Calculated properties

formula	symmetry	case	functional	calculated E<sub>gap</sub> [eV]
MnFe<sub>2</sub>CoB<sub>2</sub>	Cm, #8	(001)-plane biaxial strain: +1.6%	DFT-PBE	0.00
InAl2N3	Cmc21	-1.5% uniaxial strain along [001]	DFT-PBEsol	1.57